DFT results

K2SrP4O12 (I-4), F on O's site, site 8g at 0.11 0.69 0.04 by r2SCAN with HSE06 band edges → transition level above valence band (+1/-1) 4.94 eV, transition level below conduction band (+1/-1) 2.70 eV
LiPrO<sub>2</sub> (P2<sub>1</sub>/c), C-on-O substitution (CO), site 4e at 0.41 0.24 0.98 by HSE (remark: further charges may be stable; 4f levels left out) → transition level above valence band (+4/+3) 2.38 eV, transition level below conduction band (+4/+3) 2.58 eV, transition level above valence band (+3/+2) 2.52 eV, transition level below conduction band (+3/+2) 2.44 eV, transition level above valence band (+2/0) 2.67 eV, transition level below conduction band (+2/0) 2.29 eV